First-principles data

zircon-type ZrSiO4, Zn(Si)
functional: r2SCAN
Bader charge of the Zn atom (defect charge -2): 1.34 e